Computed values

formula & symmetry & system & functional & remark & result \\
\hline
PdPtGe & P63mc & neutral Ge vacancy, 36-atom cell, from the pure elements & HSE06 & doubtful: it includes the strain energy of another functional's geometry & formation enthalpy 2.82 eV \\
Pd$_{5}$Ni intermetallic & P4/mmm & (110) facet, 7.7 Å thin film & BEEF-vdW & - & average DOS within approximately ±0.2 eV of the Fermi level 1.604 states/eV per atom; spin polarisation in the vicinity of the Fermi level -45.02 %; maximum spin magnetic moment on a single atom 0.925 μB \\
InGa3N2As2 & R3m & P substituting for N (next to 3 Ga and 1 In), 1 in 8 & r2SCAN+rVV10 & doubtful & energy of substitution -1.16 eV \\
Mg$_{2}$MnI$_{3}$Br$_{3}$ & P1 & - & LAK & doubtful: it includes the strain energy of another functional's geometry & mixing energy relative to Mg$_{2}$MnI$_{6}$ and Mg$_{2}$MnBr$_{6}$ in the P$\bar{3}$1m structure 11.27 meV per atom \\
ruthenium zinc antimonide Ru$_{9}$Zn$_{7}$Sb$_{8}$ & Fm$\bar{3}$m & magnesium-for-zinc substitution (Mg$_{Zn}$) (8-fold site), 1-in-7 replacement & OFR2 & doubtful: it includes the strain energy of another functional's geometry & energy of substitution 0.57 eV \\
ordered Si$_{0.5}$Ge$_{0.5}$S$_{2}$ & P2$_{1}$ & - & r2SCAN+D3(BJ) & - & mean nearest-neighbour (NN) distance of silicon for a coordination number of 4 2.134 Å; mean nearest-neighbour (NN) distance of germanium for a coordination number of 4 2.225 Å \\
CoNi$_{2}$Al$_{2}$ intermetallic & - & thin film exposing the (10$\bar{1}$1) face, ca. 9 Å thick, in the ordered crystal's own setting & HSE12s & - & average DOS within approximately ±0.2 eV of the Fermi level 0.190 states/eV per atom; maximum spin magnetic moment on a single atom 1.804 μB \\
erbium silver telluride ErAgTe$_{2}$ & P$\bar{4}$2$_{1}$m & - & HSE06 & - & maximum spin magnetic moment on a single atom 2.995 μB \\
zirconium gallium silicide Zr$_{4}$GaSi & I422 & - & OFR2 & - & average DOS within approximately ±0.4 eV of the Fermi level 0.823 states/eV per atom \\
thallium cadmium zirconium fluoride TlCdZrF$_{7}$ & Cmcm & zinc-for-cadmium substitution (Zn$_{Cd}$), 1-in-4 replacement & SOGGA11 & doubtful: it includes the strain energy of another functional's geometry & energy of substitution 0.59 eV \\
iron carbide Fe$_{5}$C$_{2}$ & C2/c & (001) facet, 9.7 Å thin film & PBEsol & - & surface energy per unit area 3.07 J/m² \\
ordered In$_{0.625}$Ga$_{0.375}$P$_{0.125}$As$_{0.875}$ & Pmm2 & - & HSE06 & - & theoretical largest eigenvalue gap in the neighborhood of the Fermi level 0.644 eV; theoretical highest occupied to lowest unoccupied eigenvalue gap 0.644 eV \\